Computed values

Q: What does WC give for Ag₂CuNTe₄ [P4̄2c]?
A: The mean density of states in a window of roughly ±0.4 eV centred on E_F is 0.499 states/eV per atom.

Task: estimate the r2SCAN result for Mn4Sb2AsP [P-3m1].
Answer: polycrystalline shear wave velocity 2.283 km s⁻¹ and Debye temperature from elastic constants 290.8 K

Q: What does r2SCAN give for TiIrCo4 [F-43m] (remark: doubtful)?
A: The net spin moment is 1.16 Bohr magnetons per atom.

Q: What does PBEsol give for MgScPt₄Ga₂ [Amm2] (at the lattice parameters of MgScPt₄Si₂)?
A: The mean density of states in a window of roughly ±0.2 eV centred on E_F is 0.332 states/eV per atom.

Task: estimate the DD-RSH-CAM result for Cs3TaSe4 [I-42m].
Answer: computed VBM–CBM gap 4.43 eV

Q: What does PBEsol give for Mg₂NbO₃ [C2/m] (remark: doubtful: it relaxed to a cell whose proportions differ from the given one's by over 8%)?
A: The volume per atom is 9.9 A^3/atom.

Task: estimate the r2SCAN result for ZnGa₂SnN₄ [Pm].
Answer: computed VBM–CBM gap 0.62 eV

Q: What does HISS give for Ca₄SbBr₅ [C2/m] (+3% [010] uniaxial strain)?
A: The computed direct band gap is 2.667 eV.